The band of the Si-O stretch of OH bonded to Si (mixed with the bend of OH bonded to Si; motion of the slab's own bonds; the lower in wavenumber of 2 such; 2 modes per cell) at the reacting site after the step O-Hf(C5H5)(OH)2* + H2O → O-Hf(OH)3* + CpH (earlier: HfCp(NMe2)3 binds at O-H and loses NMe2 as HNMe2, then H2O replaces the grafted group's NMe2 with OH, releasing HNMe2 (twice)) on α-cristobalite SiO2(101) surface with 4.9 single silanol groups per nm² (computational cell 1.6 nm² in area) was studied in rev-vdW-DF2 (remark: the product may have lower forms), where its mean length of the stretching bonds equals 1.641 Å. Within DFT (PBEsol), the band of the Ti-O stretch of O bonded to Ga and Ti (one mode per cell) at the reacting site after the step O-H* + TiCl4 → O-TiCl3* + HCl on amorphous InGaZnO4 with 6.9 OH per nm² (1.2 nm² cell) (remark: one small patch, and a learned potential made the glass; the product may have lower forms) is found to have a mean length of the stretching bonds of 1.721 Å. Within r²SCAN+rVV10, the band of the symmetric N-H stretch of NH2 bonded to Hf (the lower in wavenumber of 2 such; one mode per cell) at the reacting site after the step N-H* + N-Hf(NH2)3* → (N)2Hf(NH2)2* + NH3 (earlier: HfCl4 binds at N-H and loses Cl as HCl, then NH3 replaces the grafted group's Cl with NH2, releasing HCl (three times)) on β-Si3N4(0001) (NH2: 6.0 nm⁻², NH: 6.0 nm⁻²) (computational cell 1.5 nm² in area) (remark: the product may have lower forms) is found to have a mean length of the stretching bonds of 1.016 Å and a Cartesian force constant between the bond's two atoms (along the bond) of 40.5 eV/Å². The band of the antisymmetric Hf-O stretch of O bonded to two Hf and Mo (mixed with the skeletal bend at Mo bonded to Cl and five O; skeletal bend at Hf bonded to seven O; one mode per cell) at the reacting site after the step O-H* + MoO2Cl2 → O-MoO2Cl* + HCl on (001) facet of monoclinic HfO2 hydroxylated to 7.6 bridging OH sites per nm² (computational cell 1.1 nm² in area) was studied in r²SCAN+rVV10 (remark: the product may have lower forms), where its mean length of the stretching bonds equals 2.047 Å and its Cartesian force constant between the bond's two atoms (along the bond) equals 7.8 eV/Å². Within rev-vdW-DF2, the band of the antisymmetric Ru-O stretch of O bonded to Hf and three Ru (2 modes per cell) at the reacting site after the step Hf(NMe2)4 → Hf(NMe2)3* + NMe2* on Ru(0001)-(2×2)-O (hcp hollow, 1/4 ML) (computational cell 1.0 nm² in area) (remark: the product may have lower forms) is found to have a mean length of the stretching bonds of 2.100 Å. Within rev-vdW-DF2, the band of the antisymmetric Mo-F stretch of F bonded to Mo (one mode per cell) at the reacting site after the step O-H* + O-MoF5* → (O)2MoF4* + HF (earlier: MoF6 binds at O-H and loses F as HF) on hydroxylated α-Al2O3(0001) surface with 15.3 bridging OH groups per nm² (computational cell 1.4 nm² in area) (remark: the product may have lower forms) is found to have a mean length of the stretching bonds of 1.944 Å.